Formula & Symmetry & Case & Method & Remark & Result \\
\hline
tetragonal strontium zinc germanide (SrZn2Ge2) & I4/mmm & r2SCAN structure & PBEsol + Boltzmann transport with a constant relaxation time & the same calculation in r2SCAN missed its lab check on Hall coefficients for a constant mean free path & ordinary Hall effect (OHE) coefficient in a weak a-axis magnetic field at 295 K (negative for electrons) 6.78 ×10⁻¹⁰ m³/C; R_H (ordinary, B → 0, B ∥ c, T = 295 K, negative if electron-like) 0.437 ×10⁻¹⁰ m³/C; orientation-averaged normal Hall coefficient at 295 K (low field, negative for n-type conduction) 4.67 ×10⁻¹⁰ m³/C \\
ZnF2(110) with one added ZnF2 unit & - & reaction ZnCl* + F* → ZnFCl(g) at the added Zn atom (originally bonded to 5 F), 1.65 nm² cell & r²SCAN+rVV10 & not checked against measurements & etch product desorption energy 2.30 eV \\